EuPd(IO3)4 (P1, triclinic) was studied in DFT (r2SCAN), where its mean Bader basin volume (Eu) equals 17.7 Å³, its mean Bader basin volume (Pd) equals 18.9 Å³, its mean Bader basin volume (I) equals 16.7 Å³ and its mean Bader basin volume (O) equals 15.3 Å³.
YZnF6 (Fm-3m, cubic) was studied in DFT (r2SCAN), where its plasma frequency equals 1.90 eV, its rms Fermi velocity equals 2.75 ×10⁵ m/s, its resistivity times mean free path equals 38.1 ×10⁻¹⁶ Ω m² and its spin polarisation of current equals -100 %.
Cs2TcIBr5 (I4mm, tetragonal) was studied in r²SCAN+rVV10, where its sizes of spin moments (with spin-orbit coupling, Tc) equals 2.21 μB.
Within DFT (r2SCAN), BaAl5 (P6/mmm, hexagonal) is found to have an absorption of a small sphere in water (400 to 700 nm) of 9.3 μm²/μm³ and an absorption of a small sphere in water (700 to 1350 nm) of 4.0 μm²/μm³.
Within hybrid DFT (HSE06), Fe3CrV2(PO4)6 (P1, triclinic) is found to have a sizes of the largest moments within atomic spheres (Fe) of 4.02 μB, a sizes of the largest moments within atomic spheres (Cr) of 2.39 μB and a sizes of the largest moments within atomic spheres (V) of 1.60 μB.
Within DFT (r2SCAN), Sr2AuZn7 (P-4m2, tetragonal) is found to have a field gradient Vzz (Sr) of -0.50 ×10²¹ V/m², a field gradient's asymmetry (Sr) of 0.65, a quadrupole coupling size (Sr) of 3.69 MHz and a highest NQR line (Sr) of 0.593 MHz.
Sr2NiPdP2 (P-6m2, hexagonal) was studied in DFT (r2SCAN), where its bulk modulus equals 82 GPa.
Within DFT (r2SCAN), Ta5Al3 (C2/m, monoclinic) is found to have a plasma frequency of 2.67 eV, a rms Fermi velocity of 2.93 ×10⁵ m/s, a resistivity times mean free path of 22.1 ×10⁻¹⁶ Ω m², a lowest plasma frequency of 2.16 eV, a highest plasma frequency of 3.46 eV and a resistivity times mean free path along best axis of 14.9 ×10⁻¹⁶ Ω m².
V4Mn3Fe (Pmmm, orthorhombic) was studied in DFT (r2SCAN), where its log moment slope with log volume equals 1.67 and its hydrostatic bulk modulus equals 95.4 GPa.
HfZrCoIr (F-43m) was studied in DFT (r2SCAN), where its colour CIELAB (L*) equals 72, its colour CIELAB (a*) equals 0.00, its colour CIELAB (b*) equals 0.00 and its colour CIELAB (C*) equals 0.00.
Within DFT (r2SCAN), Tl2InPaF8 (I-4m2, tetragonal) is found to have a volume of 19.2 Å³/atom.
ScZr3 (P63/mmc, hexagonal) was studied in DFT (r2SCAN), where its interband ε2 (0.5 eV) equals 61, its interband ε2 (0.75 eV) equals 47, its interband ε2 (1 eV) equals 45, its interband ε2 (1.25 eV) equals 37, its interband ε2 (1.5 eV) equals 29 and its interband ε2 (2 eV) equals 29.